Computed values

RPBE run on NH3(ads) on clean Cu(110), non-dissociative adsorption, θ = 0.93 nm⁻² finished: shortest bond from adsorbate N to surface Cu = 2.11 Å